formula; space group; system; functional; remark; result
InGaZnO4 in a low-density amorphous state at 4.75 g/cm³; -; "Zn atom (bonded to 3 O; to 4 O without the defect; 1.77 Å from the defect) at an O vacancy holding one H (charge -1; as H on metal; the missing O was bonded to 1 In, 1 Ga and 1 Zn; nearest metals In at 1.7 Å, Zn at 1.8 Å, Ga at 2.3 Å, In at 3.7 Å and In at 4.2 Å)"; DFT-r2SCAN; "not checked against measurements; a learned potential made the glass; metals trap two of the electrons, and in HSE06 such forms are almost never as stable as charge +1; without the cell's charged background, about 0.2 eV higher per unit of positive charge; with the core hole its sign may differ"; "Zn 1s BE shift (initial state only) vs. mean Zn BE of the defect-free film 0.31 eV; defect-induced initial-state shift in the Zn 1s binding energy of the same atom 0.48 eV"
gas-phase reaction MoCl5 + cyclo[OSiH2OSiH2OSiH2OSiH2] → Mo(OSiH2OSiH2OSiH2OSiH2Cl)Cl4; -; "second reactant: a molecular model of a siloxane ring of four Si; surface modeled: silica"; ωB97X-D3(BJ); -; "298 K reaction entropy at 1 bar -175.4 J/(mol K); ΔZPE of reaction 2.4 kJ mol⁻¹"
aqueous cleavage of the P-O bond of PO(OH)2-OPO(OH)2 (a cluster model of phosphosilicate glass) by HF with H3O⁺; -; 3 additional explicit water molecules, 1 M preassociated etchant, associative pathway; ωB97M-V/C-PCM//B3LYP-D4; "this method missed its lab check; the change with temperature is unreliable"; log₁₀(k_TST/s⁻¹) per bond (80 °C, [preassociated etchant] = 1 M) -0.1
the gas-phase reaction MoHCl4 → MoCl3 + HCl; -; -; ωB97M(2)//PBE0-D3(BJ); not checked against measurements; ΔH_298K for the reaction 36.6 kJ mol⁻¹
the reaction TiBr4(g) + 5/2 [AlCl3]2(g) + 7/2 H2(g) → TiAl(s) + 4 AlBrCl2(g) + 7 HCl(g); -; -; rev-vdW-DF2; this method missed its lab check, putting depositions too far uphill; "reaction energy (electronic) 10.24 eV; Gibbs reaction energy at 200 °C, all gases at 1 bar each 6.98 eV; Gibbs reaction energy at 300 °C, all gases at 1 bar each 6.33 eV; Gibbs reaction energy at 400 °C, all gases at 1 bar each 5.70 eV"
ZrO2 in the tetragonal P42/nmc structure with Bi replacing 18.8% of the cations, charge-balanced by vacancies on 4.69% of the O sites; -; unstressed, disorder represented by a single Zr26Bi6O61 quasirandom cell; r²SCAN+rVV10; not checked against measurements; "pseudocubic lattice parameter, shortest axis 5.156 angstrom; intermediate axis length of the pseudocubic unit cell 5.178 angstrom; longest pseudocubic axis 5.218 angstrom"
the gas-phase dissociative ionization e⁻ + Et2S2 → CH3CHSSCH2CH3 + H⁺ + 2 e⁻; -; parent molecule: diethyl disulfide; CCSD(T)//ωB97X-D3(BJ); not checked against measurements; 0 K thermochemical threshold energy 17.60 eV
rutile TiO2; P42/mnm; interstitial Na; DD-RSH-CAM; -; "minimum Na–O interatomic distance in charge state +1 1.96 angstrom; minimum Na–O interatomic distance in charge state 0 1.96 angstrom"
clean Ru(0001); -; "reaction [C5H7O2]* + Ru(tmm)(CO)3 → [C5H7O2]Ru(tmm)(CO)2* + CO (Ru(tmm)(CO)3 = tricarbonyl(trimethylenemethane)ruthenium) at a full inhibitor layer of acetylacetone (enol) (bound by Hacac → C5H7O2* + ½ H2; 2.5 per nm²), less one molecule per cell,, surface cell area 1.57 nm², p = 10 Pa"; transition-state theory on rev-vdW-DF2//r²SCAN+rVV10; "not checked against measurements; from a constrained structure, not a true saddle; the top may be a constrained point on the way into the layer; with estimated vibrations"; log10 of the first-order rate constant for reaction of the adsorbed species, in s⁻¹, at 250 °C 4.9
baddeleyite-type HfO2; -; yttrium substitutional on hafnium (YHf), charge +1, spin 1, about C1 symmetry, nucleus: O with 2 Hf at 2.04 to 2.25 Å and 1 Y at 2.27 Å, 2.81 Å from the atom with the most spin; DD-PBE0 on HSE06 geometries; a lower, rearranged state exists; "¹⁷O isotropic hyperfine coupling constant -29.4 MHz; ¹⁷O dipolar hyperfine coupling T (A∥ = a_iso + 2T) -36.6 MHz; ¹⁷O quadrupolar coupling constant C_Q -8.19 MHz; N↑ − N↓ in the atom's Voronoi cell 0.515 electrons"
CH3-terminated α-cristobalite SiO2(101) (4.9 Si-CH3/nm²); -; Al atom (bonded to 3 Cl, and to O of the surface) of intact adsorbed AlCl3, areal coverage of 0.61 per square nanometer; r²SCAN ΔSCF on r²SCAN+rVV10 geometries; not checked against measurements; "Al 2p3/2 binding energy shift relative to Al bonded to 3 Cl in gas-phase AlCl3 -2.41 eV; Al 2p3/2 CLS in the initial-state approximation, relative to Al bonded to 3 Cl in an isolated AlCl3 molecule -1.50 eV; final-state contribution to the Al 2p3/2 core-level shift relative to Al bonded to 3 Cl in gas-phase AlCl3 -0.91 eV"
gaseous isocyanic acid (HNCO); -; C atom (bonded to O and N), in the isolated-molecule limit; r²SCAN ΔSCF on r²SCAN+rVV10 geometries; -; "C 1s XPS binding energy on the vacuum scale with single-line experimental calibration 295.87 eV; C 1s binding energy shift relative to C bonded to 4 H in gas-phase CH4 5.02 eV; C 1s CLS in the initial-state approximation, relative to C bonded to 4 H in an isolated CH4 molecule 4.49 eV; final-state contribution to the C 1s core-level shift relative to C bonded to 4 H in gas-phase CH4 0.53 eV"